DFT results

According to SevenNet-0+D3(BJ) (machine-learned potential), sodium tantalum oxide (NaTaO2) [P63/mmc] has a lowest optical-branch frequency at the BZ center (negative for an imaginary mode) of 62.25 1/cm.